First-principles data

We ran r²SCAN on Ba$_3$Au$_3$Zn$_8$ (C2/m) and found that its 5p-projected electron count per Ba site in the occupied bands is 6.0, its centre of gravity of the occupied Ba 5p states with respect to the Fermi energy is -13.82 eV, its 5d-projected electron count per Au site in the occupied bands is 9.8, its centre of gravity of the occupied Au 5d states with respect to the Fermi energy is -4.81 eV, its 3d-projected electron count per Zn site in the occupied bands is 10 and its centre of gravity of the occupied Zn 3d states with respect to the Fermi energy is -7.51 eV. We ran r2SCAN+rVV10 on CsK$_2$Au$_3$P$_2$ (R$\bar{3}$m) and found that its 5p-projected electron count per Cs site in the occupied bands is 6.0, its Cs 5p-band center vs. VBM (occupied states) is -9.25 eV, its 3p-projected electron count per K site in the occupied bands is 6.0, its K 3p-band center vs. VBM (occupied states) is -14.53 eV, its 5d-projected electron count per Au site in the occupied bands is 9.7 and its Au 5d-band center vs. VBM (occupied states) is -3.80 eV. When BaAs$_2$O$_6$ (P$\bar{3}$1m) is calculated with r²SCAN, the 5p-projected electron count per Ba site in the occupied bands is 5.9, the Ba 5p-band center vs. VBM (occupied states) is -9.68 eV, the 4s-projected electron count per As site in the occupied bands is 0.7, the As 4s-band center vs. VBM (occupied states) is -9.05 eV, the 4p-projected electron count per As site in the occupied bands is 1.2 and the As 4p-band center vs. VBM (occupied states) is -4.84 eV. When LaRhAuSi$_2$ (I$\bar{4}$m2) is calculated with r²SCAN, the 5d-projected electron count per La site in the occupied bands is 2.2, the centre of gravity of the occupied La 5d states with respect to the Fermi energy is -2.79 eV, the 4f-projected electron count per La site in the occupied bands is 0.2, the centre of gravity of the occupied La 4f states with respect to the Fermi energy is -2.28 eV, the 4d-projected electron count per Rh site in the occupied bands is 8.4 and the centre of gravity of the occupied Rh 4d states with respect to the Fermi energy is -2.54 eV. We ran r2SCAN+rVV10 on Ho$_2$Te$_5$O$_{13}$ (P$\bar{1}$) and found that its 5d-projected electron count per Ho site in the occupied bands is 1.2, its Ho 5d-band center vs. VBM (occupied states) is -3.37 eV, its 5s-projected electron count per Te site in the occupied bands is 1.4, its Te 5s-band center vs. VBM (occupied states) is -8.05 eV, its 5p-projected electron count per Te site in the occupied bands is 1.9 and its Te 5p-band center vs. VBM (occupied states) is -4.27 eV. We ran r²SCAN on KH$_2$PO$_2$ (C2/c) and found that its 2p-projected electron count per O site in the occupied bands is 5.1 and its O 2p-band center vs. VBM (occupied states) is -1.84 eV. When La$_2$Cu$_3$Zn$_5$ (Ibam) is calculated with r²SCAN, the 3d-projected electron count per Zn site in the occupied bands is 10 and the centre of gravity of the occupied Zn 3d states with respect to the Fermi energy is -7.37 eV. When C24H20I2N4O10 (P-1) is calculated with r2SCAN+rVV10, the 2p-projected electron count per C site in the occupied bands is 2.6, the C 2p-band center vs. VBM (occupied states) is -5.43 eV, the 1s-projected electron count per H site in the occupied bands is 0.6, the H 1s-band center vs. VBM (occupied states) is -6.89 eV, the 2p-projected electron count per O site in the occupied bands is 4.5 and the O 2p-band center vs. VBM (occupied states) is -4.41 eV. When La$_4$PdAl (P2$_1$/m) is calculated with r²SCAN, the 3p-projected electron count per Al site in the occupied bands is 2.0 and the centre of gravity of the occupied Al 3p states with respect to the Fermi energy is -1.33 eV. When KAgPo (P4/nmm) is calculated with r2SCAN+rVV10, the 3p-projected electron count per K site in the occupied bands is 6.0, the K 3p-band center vs. VBM (occupied states) is -14.52 eV, the 4d-projected electron count per Ag site in the occupied bands is 9.9, the Ag 4d-band center vs. VBM (occupied states) is -4.03 eV, the 6p-projected electron count per Po site in the occupied bands is 5.0 and the Po 6p-band center vs. VBM (occupied states) is -2.06 eV. When W6Fe7 (R-3m) is calculated with r²SCAN, the 5d-projected electron count per W site in the occupied bands is 5.0, the centre of gravity of the occupied W 5d states with respect to the Fermi energy is -2.87 eV, the 3d-projected electron count per Fe site in the occupied bands is 6.7 and the centre of gravity of the occupied Fe 3d states with respect to the Fermi energy is -2.75 eV. We ran r2SCAN+rVV10 on Cu₆NbWTe₈ (P4̄m2, no. 115) and found that its 3d-projected electron count per Cu site in the occupied bands is 9.7, its centre of gravity of the occupied Cu 3d states with respect to the Fermi energy is -3.71 eV, its 4d-projected electron count per Nb site in the occupied bands is 4.4, its centre of gravity of the occupied Nb 4d states with respect to the Fermi energy is -3.62 eV, its 5d-projected electron count per W site in the occupied bands is 5.2 and its centre of gravity of the occupied W 5d states with respect to the Fermi energy is -3.66 eV. When Mg$_2$Rh$_5$GaSi$_2$ (P4/mbm) is calculated with r²SCAN, the 3p-projected electron count per Si site in the occupied bands is 2.8 and the centre of gravity of the occupied Si 3p states with respect to the Fermi energy is -4.88 eV. When Bi$_2$NiMnO$_6$ (R3) is calculated with r2SCAN+U, the 6s-projected electron count per Bi site in the occupied bands is 1.8, the Bi 6s-band center vs. VBM (occupied states) is -8.52 eV, the 6p-projected electron count per Bi site in the occupied bands is 1.3, the Bi 6p-band center vs. VBM (occupied states) is -3.86 eV, the 3d-projected electron count per Ni site in the occupied bands is 8.2 and the Ni 3d-band center vs. VBM (occupied states) is -3.08 eV. When SnCl$_4$ (P2$_1$/c) is calculated with r2SCAN+rVV10, the 5s-projected electron count per Sn site in the occupied bands is 1.0, the Sn 5s-band center vs. VBM (occupied states) is -7.80 eV, the 5p-projected electron count per Sn site in the occupied bands is 1.7, the 3p-projected electron count per Cl site in the occupied bands is 5.4 and the Cl 3p-band center vs. VBM (occupied states) is -1.15 eV. We ran r2SCAN+rVV10 on PuHgInSb (Pmmm) and found that its 6d-projected electron count per Pu site in the occupied bands is 2.8, its centre of gravity of the occupied Pu 6d states with respect to the Fermi energy is -3.44 eV, its 5f-projected electron count per Pu site in the occupied bands is 5.5, its centre of gravity of the occupied Pu 5f states with respect to the Fermi energy is -1.01 eV, its 5d-projected electron count per Hg site in the occupied bands is 9.9 and its centre of gravity of the occupied Hg 5d states with respect to the Fermi energy is -7.71 eV. We ran r2SCAN+rVV10 on C$_{10}$H$_{11}$N$_3$O$_3$ (Cc) and found that its 2p-projected electron count per C site in the occupied bands is 2.7, its C 2p-band center vs. VBM (occupied states) is -5.14 eV, its 1s-projected electron count per H site in the occupied bands is 0.6, its H 1s-band center vs. VBM (occupied states) is -6.18 eV, its 2p-projected electron count per O site in the occupied bands is 4.6 and its O 2p-band center vs. VBM (occupied states) is -4.52 eV. We ran r2SCAN+rVV10 on Cs$_2$CaInSb$_2$ (Ibam) and found that its 5p-projected electron count per Cs site in the occupied bands is 6.0, its centre of gravity of the occupied Cs 5p states with respect to the Fermi energy is -10.55 eV, its 5s-projected electron count per In site in the occupied bands is 1.5, its centre of gravity of the occupied In 5s states with respect to the Fermi energy is -4.99 eV, its 5p-projected electron count per In site in the occupied bands is 1.8 and its 5s-projected electron count per Sb site in the occupied bands is 1.7. When PbCdSnBr$_6$ (P4$_2$nm) is calculated with r2SCAN+rVV10, the 6s-projected electron count per Pb site in the occupied bands is 2.0, the Pb 6s-band center vs. VBM (occupied states) is -6.88 eV, the 6p-projected electron count per Pb site in the occupied bands is 1.4, the 4d-projected electron count per Cd site in the occupied bands is 10, the Cd 4d-band center vs. VBM (occupied states) is -8.02 eV and the 5s-projected electron count per Sn site in the occupied bands is 2.0. We ran r2SCAN+rVV10 on Ag$_2$In$_2$GeSe$_6$ (Cc) and found that its 4d-projected electron count per Ag site in the occupied bands is 9.9, its Ag 4d-band center vs. VBM (occupied states) is -3.02 eV, its 5s-projected electron count per In site in the occupied bands is 1.0, its In 5s-band center vs. VBM (occupied states) is -6.00 eV, its 5p-projected electron count per In site in the occupied bands is 1.6 and its 4s-projected electron count per Ge site in the occupied bands is 1.3. We ran r²SCAN on PrCoIn5 (P4/mmm) and found that its 5d-projected electron count per Pr site in the occupied bands is 2.6, its centre of gravity of the occupied Pr 5d states with respect to the Fermi energy is -2.37 eV, its 3d-projected electron count per Co site in the occupied bands is 8.0, its centre of gravity of the occupied Co 3d states with respect to the Fermi energy is -1.38 eV, its 5s-projected electron count per In site in the occupied bands is 1.1 and its centre of gravity of the occupied In 5s states with respect to the Fermi energy is -5.70 eV. When C$_{30}$H$_{20}$Cd$_3$N$_{14}$S$_{12}$ (P$\bar{1}$) is calculated with r2SCAN+rVV10, the 4d-projected electron count per Cd site in the occupied bands is 10, the Cd 4d-band center vs. VBM (occupied states) is -7.44 eV, the 2p-projected electron count per C site in the occupied bands is 2.4, the C 2p-band center vs. VBM (occupied states) is -5.10 eV, the 2p-projected electron count per N site in the occupied bands is 3.5 and the N 2p-band center vs. VBM (occupied states) is -4.03 eV. We ran r2SCAN+U on Cs$_2$WBrF$_6$ (C2/m) and found that its 2p-projected electron count per F site in the occupied bands is 5.5 and its F 2p-band center vs. VBM (occupied states) is -5.14 eV. When UPdSb2 (P4/nmm) is calculated with r²SCAN, the 6d-projected electron count per U site in the occupied bands is 2.7, the 5f-projected electron count per U site in the occupied bands is 3.0, the centre of gravity of the occupied U 5f states with respect to the Fermi energy is -0.65 eV, the 4d-projected electron count per Pd site in the occupied bands is 9.3, the centre of gravity of the occupied Pd 4d states with respect to the Fermi energy is -3.12 eV and the 5s-projected electron count per Sb site in the occupied bands is 1.5. We ran r2SCAN+rVV10 on Al$_2$BiAs (I$\bar{4}$2d) and found that its 3p-projected electron count per Al site in the occupied bands is 1.8, its 6s-projected electron count per Bi site in the occupied bands is 1.5, its Bi 6s-band center vs. VBM (occupied states) is -10.79 eV, its 6p-projected electron count per Bi site in the occupied bands is 3.6, its Bi 6p-band center vs. VBM (occupied states) is -2.24 eV and its 4s-projected electron count per As site in the occupied bands is 1.4. When CsAuBr₄ (P2₁/c, no. 14) is calculated with r2SCAN+rVV10, the 5p-projected electron count per Cs site in the occupied bands is 6.0, the Cs 5p-band center vs. VBM (occupied states) is -6.31 eV, the 5d-projected electron count per Au site in the occupied bands is 9.2, the Au 5d-band center vs. VBM (occupied states) is -3.66 eV, the 4p-projected electron count per Br site in the occupied bands is 5.4 and the Br 4p-band center vs. VBM (occupied states) is -1.31 eV. When Fe$_5$Al$_2$SiB$_2$ (Pm) is calculated with r²SCAN, the 3d-projected electron count per Fe site in the occupied bands is 7.0, the centre of gravity of the occupied Fe 3d states with respect to the Fermi energy is -2.32 eV, the 3p-projected electron count per Al site in the occupied bands is 2.2, the centre of gravity of the occupied Al 3p states with respect to the Fermi energy is -4.87 eV, the 3p-projected electron count per Si site in the occupied bands is 2.9 and the centre of gravity of the occupied Si 3p states with respect to the Fermi energy is -4.87 eV. We ran r²SCAN on Pb$_2$CrO$_5$ (C2/m) and found that its 2p-projected electron count per O site in the occupied bands is 4.7 and its O 2p-band center vs. VBM (occupied states) is -2.77 eV. We ran r²SCAN on PtAlSn (F-43m) and found that its 5p-projected electron count per Sn site in the occupied bands is 2.6 and its centre of gravity of the occupied Sn 5p states with respect to the Fermi energy is -3.86 eV. When Ba$_2$RhPd$_3$Ge$_4$ (P$\bar{4}$m2) is calculated with r²SCAN, the 4s-projected electron count per Ge site in the occupied bands is 1.6, the centre of gravity of the occupied Ge 4s states with respect to the Fermi energy is -8.51 eV, the 4p-projected electron count per Ge site in the occupied bands is 2.9 and the centre of gravity of the occupied Ge 4p states with respect to the Fermi energy is -2.92 eV. When Sc$_2$MgPt$_2$ (Immm) is calculated with r²SCAN, the 3d-projected electron count per Sc site in the occupied bands is 1.8, the centre of gravity of the occupied Sc 3d states with respect to the Fermi energy is -2.37 eV, the 5d-projected electron count per Pt site in the occupied bands is 9.1 and the centre of gravity of the occupied Pt 5d states with respect to the Fermi energy is -3.91 eV. When RbGe$_3$TaO$_9$ (P$\bar{6}$c2) is calculated with r²SCAN, the 4p-projected electron count per Rb site in the occupied bands is 6.0, the Rb 4p-band center vs. VBM (occupied states) is -8.04 eV, the 4s-projected electron count per Ge site in the occupied bands is 0.5, the Ge 4s-band center vs. VBM (occupied states) is -7.36 eV, the 4p-projected electron count per Ge site in the occupied bands is 0.9 and the Ge 4p-band center vs. VBM (occupied states) is -4.05 eV.